Simulation summary

orthorhombic Mo2LaSrO6 [#44] was studied in r²SCAN, where its magnetization M equals 0.00 μ_B/atom.
Within PBE0, tetragonal Cs2AsF5 [#107] is found to have a magnetization M of 0.00 μ_B/atom.